Calculated properties

SrLaZnRuO6 [Pc]
functional: DFT (r2SCAN)
bulk modulus K: 156 GPa